Calculated properties

A missing Ge atom (v_Ge) in tetragonal GeO2 (charge -1, spin 1/2, about Cs symmetry, nucleus: Ge with 6 O at 1.85 to 1.93 Å, 2.7 Å from the atom with the most spin) was studied in hybrid DFT (HSE06) (remark: the state is in doubt), where its nuclear quadrupole coupling constant CQ of ⁷³Ge equals 12.5 MHz, its ηQ equals 0.37, its site spin magnetisation (Voronoi-cell integration) equals -0.001 electrons, its atomic s spin population ρs (PAW sphere) equals -0.001 electrons and its net p-electron spin within the atom's projector augmented-wave sphere equals -0.001 electrons.